We ran r2SCAN on a neutral vacant Mg site (site 1 of 2) in Mg<sub>3</sub>CdZn<sub>2</sub>O<sub>6</sub> (C222) (48-atom cell) and found that its net spin moment of the cell is 2 μB and its largest spin moment on one atom is 0.414 μB.

When a neutral Sn-on-Ag antisite (site 6 of 7) in AuAg<sub>12</sub>Sn<sub>3</sub> (Amm2) (32-atom cell) is calculated with HSE06, the density of states within about 0.4 eV of the Fermi level is 0.241 states/eV per atom.

We ran HSE06 on Mn at the Ag position in AgCuFe<sub>2</sub>O<sub>4</sub> (P-6m2) (1 in 4) and found that its calculated widest gap near the Fermi level is 0.889 eV, its calculated gap between filled and empty levels is 0.284 eV, its net spin moment of the cell is 44 μB and its largest spin moment on one atom is 4.242 μB.

We ran PBEsol on Cd substituting for In in Zr2InSn (P4/mmm) (1 in 8) and found that its substitution energy is 0.20 eV.

We ran HSE12s on the (11-20) surface of TaCrAlC (P-6m2) (6.0 Å film) and found that its net moment is 0.70 μB/atom.

We ran HISS on a film with its surfaces parallel to the (10-10) planes of Zr<sub>6</sub>PdSe<sub>2</sub> (about 13 Å thick (on the ordered crystal's own axes), with Hf for the outermost Zr) (remark: doubtful: this k-mesh is coarse for a metal) and found that its work function is 3.78 eV.

When Sn at the Al position in VNi<sub>2</sub>Al (Fm-3m) (1 in 8) is calculated with r²SCAN+SOC, the density of states within about 0.4 eV of the Fermi level is 0.901 states/eV per atom.

When NiAuSn<sub>2</sub> (100) (Pmmn) (7.7 Å film) is calculated with SCAN+rVV10 (remark: doubtful: it includes the strain energy of another functional's geometry), the surface energy is 0.88 J/m2.

When a neutral Cu-on-Al antisite (next to 6 Al, 4 Cu and 2 Pt) in Pt<sub>3</sub>Cu<sub>2</sub>Al<sub>3</sub> (P4mm) (32-atom cell, from the pure elements) is calculated with BEEF-vdW (remark: doubtful: it includes the strain energy of another functional's geometry), the defect formation energy is 0.11 eV.

When a neutral Al-on-Ga antisite (site 3 of 3) in Sc2Ga8Al (P4/mmm) (44-atom cell) is calculated with HSE06, the density of states within about 0.4 eV of the Fermi level is 0.299 states/eV per atom.

When Cd at the Ta position in C15 TaCr<sub>2</sub> (1 in 8) is calculated with PBEsol, the substitution energy is 1.70 eV.

When the (010) surface of MgZnSe2 (Pmc21) (7.1 Å film) is calculated with HSE06, the mean distance to the nearest neighbour is 2.473 Å, the distance between the film's outermost nuclei is 5.178 Å and the shortest distance between two atoms is 2.452 Å.